Within PBEsol + Kubo-Greenwood, randomly distributed Ta vacancies in tantalum nitride (space group Fm-3m, no. 225) (12.0 per 100 lattice sites, or 24% of the Ta sites, atoms at rest, averaged over directions) (remark: not checked against measurements; the true value may be far higher, owing to localization; the perfect host distorts too; part may come from the host's own distortion) is found to have a residual (zero-temperature) resistivity of 278 μΩ cm and a concentration-normalised residual resistivity of the defects of 23 μΩ cm per % of sites.
Within HSE06-D3(BJ)//r2SCAN+rVV10 with a ωB97M-V cluster correction, the etch step (*Ge)GeCl3 + HCl(g) → *GeH + GeCl4(g) (HCl breaking the last Ge-Ge back bond; once the site has reacted with 2 HCl) on Ge(111) with one Cl bonded to every outermost Ge atom (1.25 nm² cell) (remark: not checked against measurements; includes the strain of a crowded layer) is found to have an energy of adsorption before the reaction step (negative if bound) of -0.17 eV.
Within DD-PBE0 on HSE06 geometries, C on O's site in monoclinic HfO2 (space group P21/c) (charge +1, spin 1/2, on the O site with 3 Hf at a mean 2.08 Å, about C1 symmetry, nucleus: O with 4 Hf at 2.12 to 2.24 Å, 2.68 Å from the atom with the most spin) is found to have a ¹⁷O isotropic hyperfine coupling constant of -5.63 MHz, an anisotropic ¹⁷O hyperfine coupling constant b (A∥ = a + 2b) of -2.04 MHz, a ¹⁷O quadrupole coupling constant of -0.85 MHz and a Voronoi spin population of the atom of 0.014 electrons.
Within DFT (r2SCAN), an In atom (neighbours O at 2.12, 2.13, 2.27 and 2.28 Å; nearest metal Ga at 3.02 Å; 3.41 Å from the defect) with the most spin in its sphere at an O vacancy holding one H (charge 0; as H on metal; the missing O was bonded to 2 In and 1 Ga; nearest metals Ga at 1.7 Å, In at 2.7 Å, Zn at 3.3 Å, Ga at 3.3 Å and In at 3.4 Å) in amorphous InGaZnO4 of low density (4.75 g/cm³) (remark: a learned potential made the glass) is found to have a l = 0 component of the spin population in the atom's PAW augmentation sphere of 0.221 electrons, a np↑ − np↓ within the atomic PAW sphere of 0.102 electrons and a d component of the site-projected spin magnetisation (PAW sphere) of -0.003 electrons.
Within optB86b-vdW on r2SCAN geometries, interstitial Si in TiB2 (space group P6/mmm) (remark: not checked against measurements; may not be converged with the cell's size; it pushes an atom of B off its site) is found to have a solution energy of Si relative to bulk Si of 8.22 eV.
Zn in place of one Si atom in the top plane of the Si-terminated MnP-type RhSi(011) surface (axes b < a < c) was studied in BEEF-vdW on rescaled rev-vdW-DF2 geometries (remark: the same calculation in rev-vdW-DF2 missed its lab check on pure metals), where its substitution energy of Zn for Si relative to bulk Zn and bulk Si equals 0.62 eV and its energy of the impurity at this site relative to the same kind of site 4.2 Å deep (negative means more stable here) equals -0.81 eV.
Within harmonic transition-state theory on r2SCAN+rVV10//rev-vdW-DF2, the decomposition of surface-bound Mo(CO)5 to surface-bound Mo(CO)4 and CO on silicon-terminated tetragonal MoSi2(112) (remark: the same calculation in rev-vdW-DF2 missed its lab check on barriers) is found to have a decadic logarithm of the forward rate coefficient in s⁻¹ at 200 °C of 7.5, a decadic logarithm of the forward rate coefficient in s⁻¹ at 300 °C of 8.3, a decadic logarithm of the forward rate coefficient in s⁻¹ at 400 °C of 8.8 and a lg(k_rev/s⁻¹) at 300 °C, site-normalised, unit coverages of 6.2.
Within r2SCAN+rVV10, Cl-covered Pd(110) at a coverage of 18.7 Cl atoms/nm², starting from the clean surface (0.86 nm² cell) (remark: a rebuilt layer, which a real surface needn't reach; its electronic state is in doubt; r2SCAN+rVV10's magnetism here may be an artefact) is found to have a Bader charge before modification (mean), lifted surface Pd bonded to 4 added Cl of -0.02 e, an average Bader atomic charge after the modification, for lifted surface Pd bonded to 4 of the added Cl of 0.65 e, an average length of the intact Pd–Pd back bonds before surface modification, for a lifted surface Pd that binds 4 added Cl of 2.751 Å and a post-modification mean bond distance of intact back bonds to Pd for lifted surface Pd coordinated by 4 added Cl of 3.032 Å.
Interstitial carbon (C_i) diffusion in ruthenium monosilicide (space group Pm-3m, no. 221) was studied in RPBE on rescaled r2SCAN geometries (remark: not checked against measurements), where its classical energy barrier to three-dimensional migration (no ZPE) equals 1.42 eV and its activation energy for three-dimensional migration including r2SCAN zero-point energy equals 1.39 eV.
Within r2SCAN-D4//PBE0-D3(BJ), the gas-phase reaction Ir(MeCp)(cod) → IrH(cod) + cyclo[C(CH2)CHCHCHCH] (cod: 1,5-cyclooctadiene) (remark: the same calculation in ωB97M-V missed its lab check on main-group barriers; the saddle lies below the separated products) is found to have an activation enthalpy at 298 K (one step) of 295.9 kJ mol⁻¹.
The reaction Ta-O + HF → Ta-F + H-O of one molecule with one Ta-O bond in amorphous Ta2O5 (at one 2.06 Å bond picked for a low transition state, with the attacked Ta bonded to 5 O, and the leaving O to 2 Ta at an angle of 139° to the bond) was studied in rev-vdW-DF2 on r2SCAN+rVV10 geometries (remark: barely checked against measurements; a learned potential made the glass; probably about 0.2 eV too low, to judge by coupled cluster on molecules; the search is unsure in glasses with a metal; the attacked bond doesn't fully break), where its transition-state energy relative to the gas-phase molecule and pristine glass equals -0.24 eV.
an adatom of Cl on free-standing monolayer 2H-WS2 was studied in dielectric-dependent range-separated hybrid r2SCAN, where its equilibrium charge state at midgap equals 0.00 e, its most positive stable charge state equals 1 e and its smallest stable q (signed) equals -1 e.
P_N in beta-silicon nitride (space group P6_3/m, no. 176) (on the 6h site with 3 Si neighbours at a mean 1.74 Å) was studied in hybrid DFT (HSE06) (remark: this charge state isn't settled), where its shortest P–Si separation, defect charge +1 equals 2.11 Å, its P displacement from the ideal lattice site, charge state +1 equals 0.22 Å, its shortest P–Si separation, defect charge 0 equals 2.09 Å, its P displacement from the ideal lattice site, charge state 0 equals 0.77 Å, its shortest P–Si separation, defect charge -2 equals 2.12 Å and its P displacement from the ideal lattice site, charge state -2 equals 0.78 Å.
Within LAK on r2SCAN geometries, an In atom (with a share of the trapped electrons; neighbours O at 2.12, 2.20, 2.26, 2.28 and 2.32 Å; nearest metal Ga at 2.93 Å; 3.22 Å from the defect) at interstitial H (charge -1; as a hydroxyl; nearest metals Zn at 2.3 Å, In at 2.5 Å, In at 2.8 Å, Zn at 2.8 Å and Ga at 3.1 Å) in amorphous InGaZnO_x (In/Ga/Zn molar ratio 1/1/2) (remark: such values missed their lab check, which had only other elements; a learned potential made the glass; it may ionize in a larger cell; metals trap two of the electrons, and in HSE06 such forms are almost never as stable as charge +1; includes a lasting rearrangement of the glass) is found to have a ¹¹⁵In quadrupolar coupling constant C_Q of 102 MHz and a quadrupolar asymmetry parameter ηQ of 0.43.
rs-MgO (16-f.u. supercell, 2 Mg replaced with Ca) (one quasi-random cell, stress-free, space group Fmmm, pseudocubic axes a ≤ b ≤ c) was studied in PBEsol on r2SCAN+rVV10 geometries (remark: this method missed its lab check), where its clamped-ion permittivity ε∞,a equals 3.32, its electronic dielectric constant ε∞ along b equals 3.32 and its high-frequency relative permittivity parallel to the c axis equals 3.31.
Within r2SCAN+rVV10 with HSE06 band edges, S on As's site in zinc-blende InAs (space group F-43m) (with the pure elements as reservoirs) (remark: not checked against measurements) is found to have a midgap formation energy of -0.88 eV and a thermodynamically stable charge state at EF = E_VBM + Eg/2 of 1 e.
Within PBEsol ΔSCF on r2SCAN geometries, Cl on O's site next to a vacancy of O in alpha-Al2O3 (space group R-3c) (charge +1, atom: Al with 3 O at 1.79 to 2.10 Å and 1 Cl at 2.19 Å, 1.4 Å from the defect) (remark: such values missed their lab check, which had only other elements) is found to have an Al 2p core-level shift (CLS) referenced to the ideal bulk crystal of -0.07 eV.
Within DFT (r2SCAN), a V_B-H_i pair in c-boron nitride (in its lowest form at each charge) (remark: not checked against measurements) is found to have a minimum eigenvalue of the elastic dipole tensor P(q = -2), electron chemical potential at the VBM (positive for a defect that expands the host) of 3.0 eV, an elastic dipole tensor, middle principal component, q = -2, EF at VBM, positive if the defect expands the lattice of 9.3 eV and a P_max(q = -2, EF = E_VBM), largest eigenvalue of the elastic dipole tensor (positive = expansion) of 9.3 eV.
RuOF3 adsorbed on Ru(0001) was studied in optB88-vdW//rev-vdW-DF2 (remark: the same calculation in rev-vdW-DF2 missed its lab check on binding energies), where its harmonic-oscillator adsorption free energy at 10 Pa, 200 °C equals -3.10 eV, its harmonic-oscillator adsorption free energy at 10 Pa, 300 °C equals -2.80 eV and its harmonic-oscillator adsorption free energy at 10 Pa, 400 °C equals -2.50 eV.
Within DFT (r2SCAN), an O atom (bonded to 4 In; 1.65 Å from the defect) at an O vacancy (charge +2; the missing O was bonded to 4 In; nearest metals In at 2.0 Å, In at 2.1 Å, In at 2.3 Å, In at 2.6 Å and In at 3.4 Å) in amorphous In-Zn oxide (In:Zn = 2:1) (remark: not checked against measurements; a learned potential made the glass; without the cell's charged background, about 0.2 eV higher per unit of positive charge; with the core hole its sign may differ) is found to have an O 1s BE shift (initial state only) vs. mean O BE of the defect-free film of 0.74 eV and an initial-state chemical shift of the O 1s XPS binding energy from the same atom's defect-free value of 0.49 eV.
Within ωB97M-V//ωB97X-D3(BJ), F atom loss from gaseous BFBr2 to form BBr2 (remark: not checked against measurements) is found to have a bond cleavage energy at 0 K of 7.11 eV.
Within HSE06 on r2SCAN geometries, an Li atom inserted into amorphous Si4O5N2 (charge +1, mean over cells) (remark: not checked against measurements; a learned potential made the glass) is found to have a migration energy barrier to a distance of 10 Å, referenced to the lowest site of 0.68 eV.
gaseous [Hf(SiH3)4]2 was studied in PBE0-D3(BJ), where its electric dipole moment equals 4.06 D, its HOMO level equals -5.87 eV, its calculated HOMO/LUMO gap, ΔEH-L equals 2.83 eV, its vibrational zero-point energy equals 524.2 kJ mol⁻¹, its S°(298 K) equals 675 J/(mol K) and its strongest infrared absorption peak, harmonic wavenumber equals 839 1/cm.
Within PBEsol ΔSCF on r2SCAN geometries, a Sn_Si-H_i pair in c-silicon (charge +1, atom: Sn with 1 H at 1.85 Å and 3 Si at 2.50 to 2.52 Å, part of the defect) (remark: such values missed their lab check, which had only other elements; one k-point can split like atoms by about 0.3 eV) is found to have a Sn 3d core-level binding energy shift relative to substitutional Sn on the Si site in charge state 0 of 0.92 eV.
Within hybrid DFT (HSE06), O vacancy decorated with 2 Cl atoms near the amorphous Al2O3/amorphous InGaZnO4 interface (0.2 Å into the amorphous InGaZnO4 from interface 1) (remark: one site in one model; a metastable level; the glass itself may hold the carrier; this method missed its lab check) is found to have a thermodynamic charge-state transition energy (+2/+1) measured from the valence band top of amorphous InGaZnO4 of 2.01 eV.
Within DD-RSH-CAM, interstitial Cu in ZnTe (space group F-43m) (remark: a lower state may be missing; a further charge may be stable; this method missed its lab check) is found to have a highest stable charge state of 1 e.
Within optB88-vdW//rev-vdW-DF2, the elementary step CCHCHCHC* → CCHCHCC* + H* at the Al/Sc-terminated (111) surface of Al3Sc (remark: the same calculation in rev-vdW-DF2 missed its lab check; a much lower path may exist) is found to have an activation energy from the adsorbed reactant of 1.27 eV.
Within one-shot HSE06 on r2SCAN+rVV10 orbitals and geometries, an isolated slab of 6 cation layers cut parallel to the (001) plane of β-Ga2O3 (space group C2/m) (indexed on a 12.2 × 3.0 × 5.8 Å cell, 2×1 cell, with 1 × (O added as a peroxide) on each face per 37 Å² cell) (remark: not checked against measurements; the k-mesh can miss a band edge) is found to have an electron affinity measured from the bulk EC to the mean of the two surface vacuum levels of 4.63 eV.
single missing O atom in a stack of amorphous HfO2 between two TiN(111) electrodes with 5.2 further O atoms per nm² (5.5 Å from the electrode's outer plane at interface 1, in the amorphous HfO2, at a site bonded to 4 Hf, 8.6×10¹³ per cm²) was studied in LAK (remark: one site in one model), where its number of electrons transferred from the defect to the electrode (Bader) equals -0.15.
the decomposition of surface-bound WHCl4 to surface-bound WCl4 and hydrogen adatom on W(110) was studied in optB88-vdW//rev-vdW-DF2 (remark: this method puts whole depositions too far uphill), where its ΔE_rxn (species adsorbed separately) equals -0.27 eV.
the gas-phase ion-pair formation e⁻ + Ti(OMe)2 → Ti(OMe)⁺ + OCH3⁻ + e⁻ was studied in CCSD(T)//ωB97X-D3(BJ) (remark: not checked against measurements), where its Eth (thermochemical, 0 K) equals 9.73 eV.
An In atom (bonded to 5 O; to 6 O without the defect; 3.60 Å from the defect) at interstitial H (charge +1; as a hydroxyl; nearest metals In at 2.4 Å, In at 2.6 Å, Ga at 2.7 Å, In at 3.1 Å and In at 3.3 Å) in amorphous InGaZnO_x (In/Ga/Zn molar ratio 2/2/1) was studied in DFT (r2SCAN) (remark: such values missed their lab check, which had only other elements; a learned potential made the glass; includes a lasting rearrangement of the glass; the sign means little, as η is near 1), where its ¹¹⁵In quadrupolar coupling constant C_Q equals 254 MHz and its quadrupolar asymmetry parameter ηQ equals 0.96.